Calculated properties

PBE+U predicts that the (001) rutile VO2 surface (thickness t = 7.0 Å) (remark: doubtful) has an electron affinity of 4.80 eV. HSE06 predicts that the (11-20) Cd2SSe surface (P3m1) (thickness t = 6.3 Å) has a calculated band gap of 2.86 eV. r²SCAN+D3(BJ) predicts that a sheet of Sn2GeSSe5 (Cm) (2 layers) (remark: doubtful) has an ionisation energy of 6.26 eV. RPBE gives a film with its surfaces parallel to the (010) planes of PdNiSi2 (ca. 11 Å thick, in the ordered crystal's own setting) a work function of 4.49 eV. r²SCAN gives a W-on-Nb substitution in Nb2O5 (Pbam) (site fraction 1/8) an a of 5.563 Å, a lattice parameter b of 12.23 Å, a unit cell dimension c of 3.556 Å, an average distance from the dopant site to its 5 nearest neighbors of 1.869 Å and a relative variation of the volume per atom of 0.457 %. SevenNet-0 (machine-learned potential) predicts that Hg2Zn3SeTe4 (Imm2) has a wavenumber of the lowest-lying optical phonon at the Brillouin zone centre (negative if imaginary) of 16.39 1/cm. PBEsol gives a neutral Sb vacancy (next to 1 B and 3 Ga) in GaBSb2 (R3m) (28-atom cell) a N(E) within ~0.4 eV of E_F of 0.183 states/eV per atom. r²SCAN gives a neutral Si vacancy in stishovite (SiO2) (48 atoms/cell) (remark: doubtful) a total magnetic moment per cell of 3.926 μ_B.